First-principles data

Task: estimate the MACE-MPA-0 (machine-learned potential) result for GeNiRuSi [P4mm].
Answer: lowest optical phonon at the zone centre (negative if imaginary) 84.56 cm⁻¹

Task: estimate the rigid-ion Morse (force field) result for cassiterite (tin(IV) oxide) (uniaxial strain ∥ [001]: +0.8%).
Answer: energy relative to the unstrained cell 0.822 meV/atom and uniaxial stress, positive in tension 2.753 GPa

Q: What does r²SCAN+rVV10 give for CuNi2Sn [F-43m] (at p = 6 GPa)?
A: The theoretical band gap is 0.0 eV.

Task: estimate the PBE result for CHf5N4 [R-3m] (+3% biaxial strain parallel to (0001)).
Answer: strain normal to the (0001) plane -2.089 %

Task: estimate the rVV10 result for AgCa2O6Os [Fm-3m].
Answer: volume 14 Å³ per atom

Q: What does LDA (VWN) give for HfMoSe4 [P2/m] (keeping the HfVSe4 lattice)?
A: The theoretical band gap is 0.0 eV.

Task: estimate the PBE result for Ni2Pd [Immm].
Answer: net moment 0.6 μB per atom

Task: estimate the PBEsol result for Cu3Zn2S5 [I4/mmm] (remark: without LO-TO splitting).
Answer: top optical phonon 284 cm⁻¹